Computed values

According to DFT-PBEsol, Zn₃SeTe₂ (No. 156) has an electron effective mass of 0.09 m0. According to DFT-PBEsol, Mg₄CaBaAs₄ (No. 10) has an electron effective mass of 0.34 m0. According to DFT-PBE, Bi₃BePS₄ (No. 215) (remark: doubtful) has an electron effective mass of 0.14 m0. At the DFT-PBEsol level, Al4N3P (P-6m2) (remark: doubtful: the gap is so narrow that the bands may be inverted) shows an electron effective mass of 0.07 m0. According to DFT-PBE, CsRbCl2 (P4/mmm) has an electron effective mass of 0.37 m0. According to rSCAN, ordered GeS₀.₂₅Se₀.₇₅ (No. 6) (+3.6% biaxial strain in the (001) plane) has an electron effective mass of 0.28 m0. According to r2SCAN+D4+SOC, Zn₃P₂ (No. 206) (remark: doubtful) has an electron effective mass of 0.26 m0. According to PW91, Te₂PbO₆ (No. 14) has an electron effective mass of 2.75 m0. According to GFN1-xTB (tight binding), ReW₂NbS₈ (No. 25) (remark: doubtful: it relaxed to a cell whose proportions differ from the given one's by over 8%) has an electron effective mass of 2.45 m0. At the DFT (r2SCAN) level, Au₃Y₃Sb₄ (No. 220) (-2.4% biaxial strain in the (001) plane) shows an electron effective mass of 0.26 m0. According to DFT-PBE, ordered In₀.₄Al₀.₆As (No. 160) has an electron effective mass of 0.05 m0. At the DFT (r2SCAN) level, HfZr3S8 (I-42m) (at 1 GPa) shows an electron effective mass of 0.31 m0. According to r2SCAN+D3(BJ), ordered CdI₁.₅Cl₀.₅ (No. 166) has an electron effective mass of 0.44 m0. At the DFT (r2SCAN) level, TlNaO (No. 186) (+1% biaxial strain in the (0001) plane, other dimensions held) shows an electron effective mass of 0.29 m0. At the DFT-PBEsol level, Ti₂Mg₃O₇ (No. 36) (+2.4% biaxial strain in the (001) plane) shows an electron effective mass of 2.56 m0. At the DFT-PBEsol level, TiHfN₂O (No. 8) (+2.25% shear strain between [100] and [010]) (remark: doubtful: the cells may differ in a second way, such as a distortion that only some of them made, so their differences needn't come from the stated change) shows an electron effective mass of 1.94 m0. At the DFT-PBE level, GeZrO4 (P21/m) (+1% uniaxial strain along [010]) shows an electron effective mass of 1.25 m0. According to DFT-PBE, InAl₃Cd₂Se₈ (No. 5) has an electron effective mass of 0.17 m0. According to PBE+D3(BJ), AlRbPBr (No. 9) (+1.5% biaxial strain in the (100) plane, other dimensions held) has an electron effective mass of 0.30 m0. At the DFT-PBE level, Cu2ScAlO4 (P-3m1) shows an electron effective mass of 0.59 m0. According to DFT-PBEsol, HfIn₈SiO₁₆ (No. 2) (at 6 GPa) has an electron effective mass of 0.23 m0. According to DFT-PBEsol, Pb₂AsTaO₆ (No. 38) has an electron effective mass of 0.42 m0. At the SCAN level, ordered Hf₀.₇₅Ti₀.₂₅O₂ (No. 38) (remark: doubtful) shows an electron effective mass of 2.61 m0. At the DFT-PBE level, SnCdO₃ (No. 155) (-3% biaxial strain in the (11-20) plane) shows an electron effective mass of 0.16 m0. According to DFT-PBE, Zn₆S₅Se (No. 156) (-1% biaxial strain in the (0001) plane) has an electron effective mass of 0.17 m0. According to DFT (LDA), PbZrO3 (Amm2) has an electron effective mass of 0.33 m0. At the DFT-PBE level, ordered Cd₀.₂₅Zn₀.₇₅O (No. 6) (+3% biaxial strain in the (001) plane, other dimensions held) (remark: doubtful: the gap is so narrow that the bands may be inverted) shows an electron effective mass of 0.06 m0. According to rev-vdW-DF2, HfGeO₄ (No. 88) (+3% biaxial strain in the (001) plane) has an electron effective mass of 0.76 m0. According to mBJ, Ag₄ScKO₄ (No. 119) (at 20 GPa) has an electron effective mass of 0.55 m0. At the SCAN level, AlScYN₃ (No. 44) (remark: doubtful) shows an electron effective mass of 0.32 m0. According to DFT-PBEsol, ordered Hf₀.₆Zr₀.₄O₂ (No. 166) (+4.5% biaxial strain in the (10-10) plane) has an electron effective mass of 1.05 m0. At the DFT (r2SCAN) level, Ti₂PbCaO₅Se (No. 38) (remark: doubtful) shows an electron effective mass of 0.96 m0.